Simulation summary

crystal & symmetry & system & theory & result \\
\hline
cubic MgAg$_{8}$Cd$_{3}$In$_{4}$ & No. 221 & - & r²SCAN & formation energy per atom -0.06 eV per atom \\
monoclinic CuTi$_{2}$O$_{5}$ & No. 15 & - & r2SCAN+U & volume 10.6 A^3/atom \\
rhombohedral Hf$_{5}$Al$_{2}$C$_{3}$ & No. 166 & isolated N solute atom & PBEsol & enthalpy of solution of N substituting for C -3.89 eV; E$_{sol}$(N_C) at the solubility limit -0.15 eV; volume change per N atom substituting for C -2.6 Å3 \\
alpha-Zn$_{2}$V$_{2}$O$_{7}$ & - & - & derived from HSE06, and from the study of doping limits (r2SCAN, against HSE06's band edges) & Fermi energy range ΔE$_{F}$ between the two doping limits 2.60 eV \\
tetragonal La$_{2}$Zn$_{3}$Ga$_{5}$ & No. 115 & - & r²SCAN & theoretical energy band gap 0.00 eV \\
monoclinic Mg$_{4}$VO$_{5}$ & No. 12 & - & r2SCAN+U+rVV10 & volume 9.4 A^3/atom \\
orthorhombic Zn$_{2}$AlO$_{2}$N & No. 36 & - & HSE06+D3 & net spin moment 0.00 μB/atom \\
monoclinic Fe$_{8}$Co$_{2}$Ga(111) surface & No. 12 & - & r²SCAN & surface energy γ 2.47 J/m2 \\